First-principles data

[GGA-PBEsol] tetragonal Fe₈Pt(100) in I4/mmm, 12.8 Å film: computed band gap = 0.00 eV
[MACE-MPA-0 (machine-learned potential)] orthorhombic MgHf₃Pt₂(110) in Pmc2₁, 7.8 Å film: surface energy = 1.69 J/m2
[HSE] monoclinic AuCu₇Sn₈ in P2/m, In_Sn (site 3 of 3), 1 in 16: density of states within about 0.4 eV of the Fermi level = 0.279 states/eV per atom
[r2SCAN+SOC] tetragonal Ru₅Pt₄(100) in I4/mmm, 8.1 Å film (remark: doubtful: it includes the strain energy of another functional's geometry): surface energy = 2.76 J/m2
[PBEsol+DMFT] tetragonal SrMnNiGe₂ in I4̄m2: largest lasting moment of a d shell in the paramagnet = 2.431 μB, largest instantaneous moment of a d shell = 2.925 μB
[BEEF-vdW] cubic Ba₂YMoO₆(110) in Fm3̄m, 5.9 Å film: work function = 3.35 eV
[r²SCAN] trigonal TiRhP in P31m: lattice constant a = 6.250 Å, lattice constant c = 3.654 Å
[GGA-PBEsol] orthorhombic PtPdAl in Pnma, Hg_Al, 1 in 8: substitution energy = 2.57 eV
[PBEsol+D3(BJ)] monoclinic ordered Cd₀.₈₇₅Zn₀.₁₂₅S₀.₂₅Se₀.₇₅ in Pm: computed widest gap near the Fermi level = 0.540 eV, computed gap between filled and empty levels = 0.540 eV
[HSE] trigonal CoAuIn(112̄0) in P3m1, 6.7 Å film: computed band gap = 0.00 eV
[GGA-PBEsol] tetragonal MgBePb₂P₄ in I4̄ (remark: doubtful: the gap is so narrow that the bands may be inverted): mean electron mass = 0.21 m_e
[r²SCAN] orthorhombic BaLaCuS₂Se in Cmcm, Se_S⁰, 36-atom cell: computed widest gap near the Fermi level = 1.537 eV, computed gap between filled and empty levels = 1.537 eV
[optPBE-vdW] orthorhombic Ca₂Mg₂₅Sc₁₈Ru₉ in Cmmm, middle pair: density of states within about 0.4 eV of the Fermi level = 0.500 states/eV per atom
[HSE] TaRu₅Si₄, (101)-oriented slab, about 9 Å thick (on the ordered crystal's own axes), with Mo for the outermost Ru: computed band gap = 0.00 eV
[r²SCAN] Nb in Im-3m, Fe substituting for Nb, 1 in 32: substitution energy = 0.65 eV
[BEEF-vdW] TiTa2C2 in C2/c, N substituting for C, 1 in 12: density of states within about 0.4 eV of the Fermi level = 0.501 states/eV per atom
[r2SCAN+rVV10] HfMo3Se2Te6 in P3m1, Sb substituting for Te (site 6 of 6), 1 in 24: substitution energy = 1.05 eV
[HSE] GdNi2 in Fd-3m: density of states within about 0.4 eV of the Fermi level = 0.440 states/eV per atom, spin polarisation near the Fermi level = 47.21 %, largest spin moment on one atom = 7.437 μB
[HSE] tetragonal SrCuGe(110) in I4₁md, 12.1 Å film (remark: doubtful: it includes the strain energy of another functional's geometry): surface energy = 0.83 J/m2
[r²SCAN] triclinic Ga₄Al₃As₇ in P1, Al_Ga⁰ (site 1 of 2), 42-atom cell, from the pure elements: defect formation energy = -0.35 eV
[LDA] Y2GeCl2 in P-3m1, sheet, 1 layer: ionization energy = 4.74 eV
[r²SCAN] hexagonal ScZrSnC(112̄0) in P6̄m2, 6.7 Å film: surface energy = 1.81 J/m2
[GGA-PBEsol] monoclinic Pb₃SnS₄ in C2/m: energy of formation = -0.54 eV/atom
[GGA-PBEsol] Ti2GeWC4 in Cm: volume = 12.6 Å³/atom
[GGA-PBEsol] monoclinic Ca₃Zn₈In₃ in C2/m, V_In⁰ (12-fold site), 28-atom cell, from the pure elements (remark: doubtful): defect formation energy = 1.38 eV
[HSE] CdSnGe2O7 in Imma, Ag substituting for Cd, 1 in 4 (remark: doubtful: the cell's symmetry or starting geometry may have kept it from a lower structure): mean distance from the doped site to its 8 nearest neighbours = 2.416 Å
[r²SCAN] monoclinic Pt₂NiAgCu₈ in P2/m, Ni_Pt⁰, 24-atom cell: density of states within about 0.4 eV of the Fermi level = 0.597 states/eV per atom
[r2SCAN-L] orthorhombic PtAg₂Hg₂Cu₃ in Pmmm (remark: doubtful: it includes the strain energy of another functional's geometry): energy of formation = 0.12 eV/atom
[HSE] tetragonal SrNiGe₃(100) in I4mm, 6.5 Å film: work function = 3.90 eV
[r²SCAN] MgCdZn4O6 in Cmmm: mean electron mass = 0.21 m_e
[r²SCAN] monoclinic lead(II) titanate in C2/m: computed band gap = 2.82 eV
[LDA] monoclinic Zn₆S₅Se(100) in C2, 17.2 Å film: ionization energy = 5.95 eV